Calculated properties

DFT-HSE06 predicts that AgRuO4 (I-4) has a calculated least direct gap of 0.41 eV.